{"formula": "orthorhombic LiLa2Ge6", "sg": "Amm2, no. 38", "xc": "r²SCAN", "heat of formation [eV atom⁻¹]": -0.50}